GdPd2Si2 [I4/mmm], (112) surface, slab: large by RPBE => adsorption energy of H by RPBE -0.27 eV, adsorption energy of CO by RPBE -0.729 eV, adsorption energy of H less that of CO by RPBE 0.46 eV
MgHf3N4 [Cmmm], (021) surface by r²SCAN => work function 1.9 eV
Cu2ZnSiTe2Se2 [C2], neutral Cu vacancy by r²SCAN => change of the net moment by a vacancy 0.00 μB
Al3AsTe3 [Cm] by r²SCAN+rVV10 => formation energy -0.5 eV/atom
In$_{2}$MgS$_{4}$ [Imma], (011) surface by LDA => surface energy 0.7 J/m2
CuSc$_{2}$Sb$_{4}$ [P$\bar{4}$m2] by r²SCAN => formation energy -0.6 eV/atom
PbB$_{2}$Se$_{4}$ [I422] by r²SCAN => magnetic moment 0.0 μB/atom
cubic WNaO$_{3}$, (210) surface by r²SCAN => surface energy 1.4 J/m2
Sn$_{3}$Ti$_{2}$O$_{10}$ [Cmm2], (010) surface by r²SCAN => adsorption energy of H on an anion -1.07 eV
wurtzite MgSe [P63mc] by an optimally tuned hybrid (PBE-based) => tuned share of exact exchange at short range 43.5 %, spread of the Wannier function that it's tuned on 2.18 Å²
1T-HfSe$_{2}$ [P$\bar{3}$m1] by r²SCAN+D4 => volume 26 Å³/atom
beta-Zn2V2O7 [C2/m] by HSE06 => magnetic moment 0.0 μB/atom